DFT results

[Meep, on r2SCAN with the gap of HSE06] barium bismuth tantalate (BaBi2Ta2O9) [Fmm2, #42], gap: HSE06, wavelength: 242, period: 100, width: 30, height: 150: polarization extinction ratio (PER) of the wire grid at 242 nm = 6.3 dB, WGP transmission T (λ = 242 nm) = 76 %
[hybrid DFT (HSE06)] CdP2 [Pna21]: computed band gap E_g = 2.11 eV; vs observed: CdP2 (phase not stated): band gap 2.02 eV
[DFT (r2SCAN)] AlIrLiTi [F-43m, #216], (100) surface: surface energy = 1.94 J/m2
[isotropic Eliashberg theory in r2SCAN] GeS4Sc5 [I4/m, #87]: T_c (isotropic Migdal–Eliashberg) = 0.4 K
[hybrid DFT (HSE06)] Cu3Gd3Sb4 [I-43d, #220]: computed smallest valence-to-conduction band separation at the same k-point = 0.52 eV
[r2SCAN+rVV10] Al2S2Se [I41md, #109]: computed band gap E_g = 3.29 eV
[r2SCAN+U+rVV10] Na3MoO4 [Pmn21]: formation energy = -1.94 eV/atom
[DFT (r2SCAN)] Ir2Mg3P2 [Immm, #71]: average volume per atom = 16.9 Å^3/atom